| formula | symmetry | case | method | result |
|---|---|---|---|---|
| Hf3S | Cmcm, No. 63 | - | Eliashberg theory (on r²SCAN's linear response, with PBEsol's spin-orbit correction) | Sommerfeld coefficient γ in r2SCAN, with any correction for spin-orbit coupling 9.73 mJ/(mol K²); superconducting temperature by anisotropic Eliashberg theory in r2SCAN, with any correction for spin-orbit coupling 2.5 K; electron-phonon coupling λ 0.64; superconducting temperature by isotropic Eliashberg theory in r2SCAN, with any correction for spin-orbit coupling 2.0 K; spread of the superconducting gap over the Fermi surface in r2SCAN, with any correction for spin-orbit coupling 57 %; London penetration depth without defects in r2SCAN, with any correction for spin-orbit coupling 86 nm |
| SrPb2O | I4/mmm, No. 139 | - | r²SCAN+rVV10 | volume 24 Å³/atom |
| Ti2Zn2N | P-3m1, No. 164 | - | r²SCAN | phonon-limited resistivity at 300 K along the best direction in r2SCAN 21.41 μΩ cm; ratio of the highest to the lowest resistivity by direction in r2SCAN 1.83; phonon-limited resistivity at 77 K by Ziman's formula 3.72 μΩ cm; rise of the phonon-limited resistivity with temperature at 300 K in r2SCAN 0.388 % per K; Drude lifetime of the electrons at 300 K in r2SCAN 11.1 fs; plasma energy in r2SCAN 4.18 eV |
| ZnBeGeS4 | I-4, No. 82 | temperature: 300, grain: 20 | Boltzmann equation in PET-MAD, on a structure that the potential relaxed and DFT didn't | mean lattice thermal conductivity at 300 K by the Boltzmann equation in a learned potential 14.61 W/(m K); lattice thermal conductivity in its best direction at 300 K by the Boltzmann equation in a learned potential 14.77 W/(m K); lattice thermal conductivity in its worst direction at 300 K by the Boltzmann equation in a learned potential 14.27 W/(m K); ratio of the best direction's lattice thermal conductivity to the worst's at 300 K by the Boltzmann equation in a learned potential 1.04; mean lattice thermal conductivity with one isotope of each element at 300 K by the Boltzmann equation in a learned potential 15.36 W/(m K); mean width of the phonons, as a share of their frequency, at 300 K by the Boltzmann equation in a learned potential 0.80 % |
| Ti2CoRu2IrAl2(11-20) slab | R3m, No. 160 | spin-unpolarized | GGA-PBEsol | work function 4.6 eV |
| Na2Cd3SnO6 | Fddd | - | r²SCAN | magnetic moment 0.0 μB/atom |
| SOF2 | Cm, No. 8 | - | r²SCAN+rVV10 | bulk modulus 10 GPa |
| RbCdAuTe2 | Pnma, No. 62 | temperature: 300 | Boltzmann equation in PET-MAD, on a structure that the potential relaxed and DFT didn't | mean width of the phonons, as a share of their frequency, at 300 K by the Boltzmann equation in a learned potential 12.39 % |
| PtSbSe(201) slab | P213, No. 198 | - | LDA | surface energy 0.8 J/m2 |
| PdAs2 | C2/c, No. 15 | - | r²SCAN | bulk modulus 88 GPa |
| Ti8C3N4 | C2/m, No. 12 | - | r²SCAN | formation energy -1.5 eV/atom |
| Mg3SiN | Pm-3m | (111) surface | GGA-PBEsol | work function 4.2 eV |
| TlRaO3 | Pm-3m | - | r²SCAN | shear modulus 56 GPa; Young's modulus 142 GPa |
| Tb2ScSe3(01-12) slab | P-3m1, No. 164 | - | r²SCAN | work function 2.8 eV |
| Cd4ZnTe5 | R3m, No. 160 | - | Boltzmann equation in r²SCAN+rVV10 | share of the lattice thermal conductivity that is tunnelling between modes at 300 K by the Boltzmann equation in r2SCAN 3.35 %; ratio of the best direction's lattice thermal conductivity to the worst's at 300 K by the Boltzmann equation in r2SCAN 1.05; lattice thermal conductivity in its worst direction at 300 K by the Boltzmann equation in r2SCAN 3.54 W/(m K); mean width of the phonons, as a share of their frequency, at 300 K by the Boltzmann equation in r2SCAN 2.33 %; mean lattice thermal conductivity at 300 K by the Boltzmann equation in r2SCAN 3.66 W/(m K) |
| Ti2Ag5C | P-3m1, No. 164 | - | r²SCAN | volume 16 Å³/atom |
| ScPt3H | Pm-3m | - | r²SCAN | formation energy -0.8 eV/atom |
| Cu3Zn3In | I4mm, No. 107 | - | r²SCAN | root-mean-square Fermi velocity 13.60 10⁵ m/s |
| Ca2Ta2O6F | Fd-3m, No. 227 | - | GGA-PBEsol | bulk modulus 152 GPa |
| LiZr3N4 | I4/mmm | - | phonons alone in PBEsol, at 300 K | mean free path of electrons at 300 K 9.7 nm |
| Ba3SiO | P63/m, No. 176 | - | HSEsol | static dielectric constant 32 |
| MgBr2 | P-3m1 | (0001) surface | r²SCAN+rVV10 | ionization potential 7.7 eV |
| SrZn(CN2)2 | Pnma, No. 62 | - | r²SCAN+rVV10 | volume 14 Å³/atom |
| InSbO4 | I41md, No. 109 | - | HSE | calculated band gap 2.2 eV |
| CsFeAlH6 | P-3m1, No. 164 | - | r²SCAN+rVV10 | volume 17 Å³/atom |
| VRu2Rh8Ir | I4/mmm, No. 139 | - | r²SCAN | width of the hyperbolic range of photon energy 0.00 eV; chroma C* 2; lightness L* 91; redness a* 0.00; yellowness b* 2; least plasma energy over polarisations 4.59 eV |
| Sr2PdO3 | Pmma, No. 51 | spin-unpolarized | r²SCAN | formation energy -2.3 eV/atom |
| Be2B2O5(010) slab | Imm2, No. 44 | - | r²SCAN | ionization potential 5.4 eV |
| CdBe4Te5 | P-4m2, No. 115 | temperature: 300 | Boltzmann equation in the hybrid HSE06 | mean lattice thermal conductivity at 300 K by the Boltzmann equation in HSE06 11.84 W/(m K); lattice thermal conductivity in its worst direction at 300 K by the Boltzmann equation in HSE06 4.64 W/(m K); ratio of the best direction's lattice thermal conductivity to the worst's at 300 K by the Boltzmann equation in HSE06 3.32; mean width of the phonons, as a share of their frequency, at 300 K by the Boltzmann equation in HSE06 0.54 %; share of the lattice thermal conductivity that is tunnelling between modes at 300 K by the Boltzmann equation in HSE06 1.17 % |
| CsCuO | I4/mmm, No. 139 | - | PBEsol with ACBN0's U's | calculated band gap by ACBN0 2.15 eV |
| NH4AlGeO4 | Pna21, No. 33 | - | G0W0 from r²SCAN (with r²SCAN's spin-orbit coupling added) | calculated least direct gap by G0W0 with spin-orbit coupling 7.41 eV; calculated excess of the least direct gap over the band gap by G0W0 with spin-orbit coupling 0.00 eV |
| LuCu6Ta7O22 | C2 | temperature: 300 | HSE | mean lattice thermal conductivity with one isotope of each element at 300 K by the Boltzmann equation in HSE06 1.65 W/(m K); share of the heat-carrying phonons' scattering that is by four-phonon collisions at 300 K by the Boltzmann equation in HSE06 12.0 %; free path beyond which half of the heat is carried at 300 K by the Boltzmann equation in HSE06 18.5 nm |